Within r2SCAN+rVV10, the HF-exposed hydroxylated wurtzite ZnO(0001) surface (initially 5.6 bridging OH per nm², 0.9 HF per nm² adsorbed) (1.08 nm² surface cell) (remark: a rebuilt layer, which a real surface needn't reach; from a provisional projection; the polar slab has an unscreened field) is found to have an average O-Zn back-bond ICOHP before surface modification (bonds that stay intact, surface O that receives 1 added H) of -1.60 eV and a ⟨ICOHP⟩ of intact O–Zn backbonds, after modification, surface O with 1 added H of -1.77 eV.